Calculations on ScPt2Ba3O9 (No. 164) with r2SCAN yield a magnetization M of 0.1 μ_B/atom. Calculations on In5Ag2Sr (No. 71) with r2SCAN yield a volume of 25 Å3/atom. With r2SCAN, we obtain for Ca2PdSi (P21/m) an Im ε_inter at ħω = 0.5 eV of 17, an Im ε_inter at ħω = 0.75 eV of 18, an Im ε_inter at ħω = 1 eV of 16, an Im ε_inter at ħω = 1.25 eV of 27, an Im ε_inter at ħω = 1.5 eV of 21 and an Im ε_inter at ħω = 2 eV of 13. With r2SCAN, we obtain for PdNiP (No. 189) an unscreened Drude ħω_p of 3.94 eV, a solar absorptance at zero transmittance of 45 %, a luminous transmittance of a 10 nm thick film of 29 % and an avg. Im ε_inter for λ from 800 to 2500 nm of 25. Calculations on Cu4MnSi2S7 (C2) with r2SCAN yield a ΔEf of -0.6 eV atom⁻¹. Calculations on Zn2Au8Si (No. 8) with r2SCAN yield an Au 5d electron count per atom (filled states) of 9.7, an EF-referenced center of mass of the occupied Au 5d partial DOS of -4.87 eV, a Zn 3d electron count per atom (filled states) of 10, an EF-referenced center of mass of the occupied Zn 3d partial DOS of -7.72 eV, a Si 3p electron count per atom (filled states) of 3.3 and an EF-referenced center of mass of the occupied Si 3p partial DOS of -4.93 eV. Calculations on MnCoSi2 (P4/mmm) with r2SCAN (remark: metallic, and in good metals electrons carry most of the heat) yield a bulk modulus divided by modulus of rigidity of 1.98, a speed of longitudinal sound waves of 7.87 km/s, a transverse speed of sound of 4.32 km/s, an average elastic wave velocity vm of 4.82 km/s, a Debye temperature of 658 K and a minimum phonon thermal conductivity of 1.9 W/m-K. Calculations on Zn3CuCa2 (No. 69) with r2SCAN yield a nearest-neighbour bond length d(Cu–Zn) of 2.47 angstrom and a nearest-neighbour bond length d(Ca–Zn) of 3.15 angstrom. With r2SCAN, we obtain for GaCuV4C2 (No. 187) an Im ε_inter at ħω = 3 eV of 14 and an Im ε_inter at ħω = 5 eV of 12. With r2SCAN+rVV10, we obtain for Ag2SbTe2Se (No. 36) a compression modulus of 20 GPa. With r2SCAN, we obtain for Cu6TlO8Br (No. 225) an intraband plasma frequency of 1.33 eV, a Fermi-surface rms average of vF of 2.38 ×10⁵ m/s, a bulk resistivity × electron mean free path of 68.9 ×10⁻¹⁶ Ω m² and a transport spin polarisation of 91 %. With r2SCAN+rVV10, we obtain for BiNi2Te2 (P63/mmc) a density of states at the Fermi level with spin-orbit coupling of 0.51 per eV per atom. With r2SCAN, we obtain for BiSnLa6 (No. 123) a width of the hyperbolic region of 0.00 eV and an avg. Im ε_inter for λ from 800 to 2500 nm of 42. With r2SCAN, we obtain for NpPO4 (No. 14) a nearest-neighbour bond length d(P–O) of 1.53 angstrom and a nearest-neighbour bond length d(Np–O) of 2.43 angstrom. With HSE06, we obtain for C8H16Mn3N6O16 (No. 2) a calculated band gap of 3.7 eV. Calculations on Ga4AgCa (No. 63) with r2SCAN (remark: metallic, and in good metals electrons carry most of the heat) yield a bulk modulus divided by modulus of rigidity of 2.19, a speed of longitudinal sound waves of 4.07 km/s, a transverse speed of sound of 2.17 km/s, an average elastic wave velocity vm of 2.42 km/s, a Debye temperature of 269 K and a minimum phonon thermal conductivity of 0.65 W/m-K. With r2SCAN shifted to the HSE06 gap, we obtain for LaTlK2O4 (No. 10) a RI (λ = 589 nm, ⊥ ab plane) of 2.01, a refractive index at 589 nm for light polarized along a of 2.14 and a refractive index along the b axis at 589 nm of 2.17. Calculations on TaCr2Ba3O9 (No. 40) with r2SCAN+U yield a compression modulus of 149 GPa. Calculations on Y2Rh5As2 (P4/mmm) with r2SCAN yield a volume of 17 Å3/atom. Calculations on TaGa (Cmcm) with r2SCAN yield a mean Ta Bader volume of 16.2 Å^3 and a mean Ga Bader volume of 16.1 Å^3. Calculations on Ga2FeBa4S6F4 (No. 62) with r2SCAN yield a mh* (∥ c) of 18 m_e and a mh* (∥ a) of 42 m_e. Calculations on SnAu8Ag2 (No. 12) with r2SCAN yield an average net Bader charge per Ag atom of 0.26 e, an average net Bader charge per Au atom of -0.18 e and an average net Bader charge per Sn atom of 0.89 e. With r2SCAN+rVV10, we obtain for C32H28Cu2N4O12 (No. 2) a ΔEf of -0.3 eV atom⁻¹. With r2SCAN+rVV10, we obtain for PrTlP2Se6 (No. 14) a mean energy of the filled selenium 4p states measured from the valence band edge of -2.33 eV.